First-principles data

Crystal  Space group  System  Functional  Result
C15 Ir₂Eu  -  193Ir Mössbauer spectrum  r2SCAN meta-GGA  Ir isomer shift δ (vs. Ir metal) 1.25 mm/s
tetragonal NiSr₂SbO₆  I4/m  -  r2SCAN+U  depth of the opposite-spin VBM below the overall VBM 0.23 eV; spin splitting between the conduction band edges 1.35 eV
cubic intermetallic Ga₁₇Al₁₂  I4̄3m  -  r2SCAN meta-GGA  colour parameter L* 97; a* coordinate in CIELAB color space 0.00; CIELAB b* 0.00; CIELAB chroma C* 0.00
orthorhombic UK₂O₃S  Immm  -  r2SCAN meta-GGA  electron effective mass along a 16 m0; me* along b 31 m0
KYP2S6  P-1  -  r2SCAN meta-GGA  NN P–S separation 2.01 Å; NN Y–S separation 2.79 Å; NN K–S separation 3.15 Å
triclinic Mn₁₃Ge₂ (manganese germanide)  P1̄  -  r2SCAN meta-GGA  E_f -0.04 eV/atom
TlMn2InBr8  C2/m  -  r2SCAN+U+rVV10 shifted to the HSE06 gap  refractive index n along [010] at λ = 589 nm 2.01; 589 nm refractive index along an indicatrix axis inclined at 33° to a 2.03; n at 589 nm along the indicatrix axis 26° from the crystallographic c axis 2.10
tetragonal Ba₂SmUO₆ (barium samarium uranium oxide)  I4/m  -  r2SCAN+U shifted to the HSE06 gap  refractive index at 589 nm (E ⊥ c) 2.01; n (E ∥ c, λ = 589 nm) 2.04
orthorhombic Sc₂SiP  Cmcm  -  r2SCAN meta-GGA  imaginary part of the interband dielectric function at 3 eV 14; imaginary part of the interband dielectric function at 5 eV 9.0
orthorhombic La₃MoC₃ (lanthanum molybdenum carbide)  Cmcm  -  r2SCAN meta-GGA  imaginary part of the interband dielectric function at 3 eV 11; imaginary part of the interband dielectric function at 5 eV 6.8
orthorhombic Sc₂Zn₃Ge (scandium zinc germanide)  Fmmm  -  r2SCAN meta-GGA  net spin moment 0.08 Bohr magnetons per atom
tetragonal intermetallic Sr₂LaAg  P4mm  -  r2SCAN meta-GGA  volume 39.7 Å³/atom
orthorhombic AlMoO₄ (aluminum molybdenum oxide)  Cmmm  -  r2SCAN+U shifted to the HSE06 gap  refractive index extrapolated to infinite wavelength 2.40; electronic contribution to the dielectric constant 5.75; n at 589 nm 2.59; double refraction at long wavelengths 0.371; birefringence Δn at 589 nm 0.486; lowest photon energy with direct absorption coefficient α_dir ≥ 1 μm⁻¹ 2.41 eV
tetragonal ScNi₉Ge₂ (scandium nickel germanide)  P4/mmm  -  r2SCAN meta-GGA  σ_abs/V for a small spherical nanoparticle in water at λ = 400–700 nm 16 μm²/μm³; σ_abs/V for a small spherical nanoparticle in water at λ = 700–1350 nm 3.0 μm²/μm³
cubic Rh₂Sb (rhodium antimonide)  Fm3̄m  -  r2SCAN meta-GGA  NN Rh–Sb separation 2.60 Å
triclinic C₁₈H₁₆O₄  P1̄  -  r2SCAN+rVV10  E_above_hull 197 meV per atom; E_coh per atom 5.14 eV/atom; calculated density 1.41 g cm⁻³